First-principles data

Within r2SCAN, a Zn atom (with a share of the trapped electrons; neighbours O at 1.99, 2.00 and 2.08 Å; nearest metal Ga at 2.39 Å; 1.59 Å from the defect) at an O vacancy (charge 0; the missing O was bonded to 1 Ga and 2 Zn; nearest metals Ga at 1.4 Å, Zn at 1.6 Å, Zn at 2.2 Å, Ga at 3.1 Å and Ga at 3.5 Å) in amorphous Ga-Zn oxide (Ga:Zn = 1:1) (remark: not checked against measurements; a learned potential made the glass; with the core hole its sign may differ) is found to have a Zn 1s binding energy shift in the initial-state approximation, relative to the Zn mean in the pristine film of 0.41 eV and an initial-state Zn 1s core-level shift (CLS) from the same atom's binding energy in the pristine structure of 0.73 eV.
gaseous SeH2 was studied in PBE0-D3(BJ), where its electric dipole moment equals 0.64 D, its energy of the highest-lying occupied molecular orbital equals -7.11 eV, its calculated energy difference between the LUMO and the HOMO equals 6.62 eV, its E_ZPE equals 35.6 kJ/mol, its absolute entropy at 298 K (standard state) equals 219 J/(mol K) and its harmonic IR peak position of the most intense band equals 2441 cm-1.
Within LAK on r2SCAN geometries, an H on metal at an O vacancy holding two H (charge 0) in amorphous mixed oxide of indium, gallium and zinc in the atomic proportions 1:1:2 (remark: such values missed their lab check, which had only other elements; a learned potential made the glass; some sites include a lasting rearrangement of the glass) is found to have a ²H C_Q magnitude (mean of 10 sites) of 0.070 MHz, a magnitude of the ²H NQCC C_Q, lowest of 10 sites of 0.053 MHz, a magnitude of the ²H NQCC C_Q, highest of 10 sites of 0.090 MHz and a 1σ variation over 10 sites in the unsigned ²H NMR quadrupolar coupling C_Q of 0.012 MHz.
Migration of the He interstitial in cubic Ir in Fm-3m was studied in PBEsol + harmonic transition-state theory on rescaled r2SCAN geometries and vibrations (remark: not checked against measurements; most of the impurity would be trapped at vacancies, so a measured diffusivity would be lower), where its base-10 logarithm of the diffusivity D (m²/s) at 100 °C equals -9.8, its base-10 logarithm of the diffusivity D (m²/s) at 400 °C equals -8.7, its base-10 logarithm of the diffusivity D (m²/s) at 800 °C equals -8.3, its activation energy for diffusion from the Arrhenius slope at 400 °C equals 0.17 eV and its log₁₀[D₀/(m² s⁻¹)] at 400 °C equals -7.4.